First-principles data

r2SCAN predicts that Sn2SiGeO8 (Immm) has a ΔH$_f$ of -2.01 eV/atom.